Computed values

SnZrBa2O6 (Fm-3m), substitutional vanadium impurity at the Zr site, 1/4 substitution | RPBE | net spin magnetization integrated over the cell: 1 μB | highest spin magnetic moment among all atomic sites: 1.017 μB
CdCu2SiSe4 (I-4), point defect Mn_Cu (site 2 of 2), 12.5% Mn doping | PBEsol | net spin magnetization integrated over the cell: 4.091 μB | highest spin magnetic moment among all atomic sites: 3.736 μB
MoWS2Te2 (P3m1), point defect Mo_Te^× (next to 3 Mo), 24-site supercell | rev-vdW-DF2 | net spin magnetization integrated over the cell: 2.003 μB | highest spin magnetic moment among all atomic sites: 1.319 μB
Zn2CdO3 (P3m1), point defect V_Cd^× (site 2 of 2), 36-site supercell | PBE (remark: doubtful: the moment doesn't fit the electron count, so bands are partly filled on this k-mesh) | net spin magnetization integrated over the cell: 1.75 μB | highest spin magnetic moment among all atomic sites: 0.350 μB
calcite-type CdCO3, point defect B_C, 12.5% B doping | PBEsol (remark: doubtful: the moment doesn't fit the electron count, so bands are partly filled on this k-mesh) | net spin magnetization integrated over the cell: 0.853 μB | highest spin magnetic moment among all atomic sites: 0.101 μB
SiGe7 (Pmm2), neutral Ge vacancy (site 2 of 5), 32-atom cell | rSCAN (remark: doubtful: the moment doesn't fit the electron count, so bands are partly filled on this k-mesh) | net spin magnetization integrated over the cell: 0.667 μB | highest spin magnetic moment among all atomic sites: 0.055 μB
delafossite YCuO2 (R-3m), point defect Cd_Cu, 25% Cd doping | PBEsol | net spin magnetization integrated over the cell: 1 μB | highest spin magnetic moment among all atomic sites: 0.113 μB
GaAgTe2 (I-42d), point defect Ti_Ga, 1/8 substitution | r2SCAN | net spin magnetization integrated over the cell: 0.999 μB | highest spin magnetic moment among all atomic sites: 0.889 μB
ZnMgCl4 (C2/m), point defect Ga_Zn, 16.7% Ga doping | PBE+D3(BJ) | net spin magnetization integrated over the cell: 1 μB | highest spin magnetic moment among all atomic sites: 0.413 μB
Zn3MgO4 (Pm), point defect N_O (site 3 of 4), 12.5% N doping | PBEsol | net spin magnetization integrated over the cell: 0.955 μB | highest spin magnetic moment among all atomic sites: 0.351 μB
K2ClBr (R-3m), point defect Se_Cl, 14.3% Se doping | revPBE+D3 | net spin magnetization integrated over the cell: 1 μB | highest spin magnetic moment among all atomic sites: 0.902 μB
Ga2SeS (P-6m2), As substituting for Se, 1 in 8 | optB88-vdW (remark: doubtful: the moment doesn't fit the electron count, so bands are partly filled on this k-mesh) | net spin magnetization integrated over the cell: 0.555 μB | highest spin magnetic moment among all atomic sites: 0.101 μB